Calculated properties

According to RPBE ΔSCF on r2SCAN+rVV10 geometries, a surface W atom (bonded to H and 10 W; level with the adsorbate-free surface's top heavy atom; one of 2 alike) beside reacted SiH(NMe2)3 (split into C6H18N3Si (on W) and H (on W)) on adsorbate-free W (110) facet (coverage = 0.88/nm2) (remark: its lab check passed, but had no case like this; other products may be lower) has a W 4f7/2 BE (vs. E_F, one-point calibration to experiment) of 31.15 eV and a W 4f7/2 chemical shift referenced to the substrate's own W 4f7/2 line of -0.24 eV.